DFT results

crystal & symmetry & case & method & remark & E − E(Pmn21 ordering) [meV per atom] \\
\hline
ordered WS$_{1.5}$Se$_{0.5}$ & Cm & - & LDA & doubtful: it includes the strain energy of another functional's geometry & 4.189 \\
ordered In$_{0.5}$Ga$_{0.5}$P & Amm2 & - & GFN1-xTB (tight binding) & - & 9.808 \\
ordered InTe$_{0.5}$S$_{0.5}$ & P2/m & - & PBE & - & 9.146 \\
ordered WSe$_{1.5}$Te$_{0.5}$ & P2$_1$/m & - & optB88-vdW & doubtful: it includes the strain energy of another functional's geometry & 2.027 \\
Cu$_3$PS$_4$ & Pm & - & WC & doubtful: it includes the strain energy of another functional's geometry & 108.5 \\
Ga$_3$PAs$_2$ & Imm2 & - & HSE06 & doubtful: it includes the strain energy of another functional's geometry & -1.007 \\
GaAlAs2 & Cm & Cm order & GFN1-xTB (tight binding) & - & -0.644 \\
Al$_3$P$_2$As & Imm2 & - & r²SCAN & - & -0.922 \\
Sn2SSe & P21/c & - & PET-OMat-S (machine-learned potential) & doubtful: it includes the strain energy of another functional's geometry & -1.084 \\
GeSiO4 & C2/m & - & PBEsol & - & -0.693 \\
ordered Mg$_{0.5}$Zn$_{0.5}$O & P1 & Cm site ordering, fraction of unlike pairs = 58% & rigid-ion Morse (force field) & - & 0.472 \\
FeNiB$_2$ & P2$_1$/c & - & r²SCAN & doubtful: it includes the strain energy of another functional's geometry & -26.35 \\
TiVO$_4$ & I4$_1$md & - & revPBE & doubtful: it includes the strain energy of another functional's geometry & -2.792 \\
LiGaS$_2$ & Fdd2 & - & PET-OMat-S+D3(BJ) (machine-learned potential) & - & -92.39 \\
SnGeS2 & Cc & - & PET-OMat-S (machine-learned potential) & doubtful: it includes the strain energy of another functional's geometry & -8.647 \\
ordered Hf$_{0.5}$Ti$_{0.5}$O$_2$ & Pmma & Pmma site ordering, fraction of unlike pairs = 0% & PET-OMAD-S (machine-learned potential) & - & -4.656 \\
W2SSe3 & Pmm2 & - & r2SCAN+D3(BJ) & - & 0.364 \\
YTaO$_4$ & Imm2 & - & r²SCAN & - & -0.001 \\
ordered In$_{0.5}$Ga$_{0.5}$As & Pmm2 & - & PBE & doubtful: it includes the strain energy of another functional's geometry & 5.166 \\